{"compound": "TiMo (100)", "space_group": "Cmmm", "system": "11.1 Å thick film", "method": "PBE", "mean nearest-neighbor separation [Å]": 2.624, "slab thickness between the outermost nuclei [Å]": 9.408, "minimum nearest-neighbour distance [Å]": 2.571}
{"compound": "Na4SnS4", "space_group": "P-421c", "system": "(001) surface, 10.5 Å film", "method": "HSE06@PBE", "computed E_g^dir [eV]": 3.036}
{"compound": "HfZr5Au2Ag (100)", "space_group": "Fmm2", "system": "9.2 Å thick film", "method": "PBEsol", "surface energy per unit area [J/m2]": 1.9}
{"compound": "GeSiN2O", "space_group": "P21", "method": "HSEsol", "computed band gap E_g [eV]": 5.4}
{"compound": "ordered In0.2Ga0.8As", "space_group": "Cm", "method": "r2SCAN", "computed ε(lowest unoccupied) − ε(highest occupied) [eV]": 0.100}
{"compound": "Zn2PI (11-20)", "space_group": "P3m1", "system": "4.0 Å thick film", "method": "PBEsol", "CBM depth below vacuum [eV]": 3.0}
{"compound": "KLiHfN2", "space_group": "Pmm2", "system": "neutral Hf vacancy, 30-atom cell", "method": "LDA", "M_tot per cell [μ_B]": 4, "maximum site-projected spin moment [μ_B]": 0.517}
{"compound": "Na8TeSeO10", "space_group": "P1", "method": "rSCAN", "computed band gap E_g [eV]": 1.9}
{"compound": "CuMnSb", "space_group": "I-4m2", "system": "Sn substituting for Sb, 1 in 8", "method": "PBEsol", "energy of substitution [eV]": -0.1}
{"compound": "ordered GaSb0.5P0.5", "space_group": "P-4m2", "system": "Te incorporated on the P sublattice, site fraction 1/8", "method": "PBEsol", "energy of substitution [eV]": 0.5}
{"compound": "TiPtSi", "space_group": "F-43m", "system": "neutral Ti on the Pt site, 24-atom supercell, referenced to the pure elements", "method": "WC", "remark": "doubtful: it includes the strain energy of another functional's geometry", "E_form [eV]": 4.8}
{"compound": "PtPdSi2", "space_group": "Pmn21", "system": "Ga incorporated on the Si sublattice (site 2 of 2), 25% Ga substitution", "method": "LAK", "N(E) within ~0.4 eV of E_F [states/eV per atom]": 0.237}
{"compound": "Zr2CN", "space_group": "P4/mmm", "method": "r²SCAN+SOC", "N(E) within ~0.4 eV of E_F [states/eV per atom]": 0.229}
{"compound": "Mg2CdZnTe2O2", "space_group": "Pm", "method": "PBEsol", "Voigt–Reuss–Hill shear modulus [GPa]": 21.94, "modulus of elasticity (Hill average) [GPa]": 58.73, "highest Γ-point phonon frequency of the simulation cell [cm^-1]": 562.1, "Poisson's ratio (Hill)": 0.339, "polycrystalline longitudinal sound velocity [km s⁻¹]": 4.069, "polycrystalline transverse sound velocity [km s⁻¹]": 2.011}
{"compound": "W3Ge2Si4", "space_group": "C2/m", "system": "Ga incorporated on the Si sublattice (next to 1 Ge, 4 Si and 5 W), 6.25% Ga substitution", "method": "PBEsol", "N(E) within ~0.4 eV of E_F [states/eV per atom]": 0.196}
{"compound": "Bi6TeS5Se3", "system": "atomically thin sheet", "method": "PBEsol+D3(BJ)", "remark": "doubtful", "CBM depth below vacuum [eV]": 4.9}